First-principles data

Within HSE06 hybrid DFT, Cd7S4Se3 (R3m) is found to have a computed minimum direct energy gap of 1.614 eV.
Within r2SCAN0, In6NP4As (R3) (-2% biaxial strain in the (0001) plane) is found to have a computed minimum direct energy gap of 1.391 eV.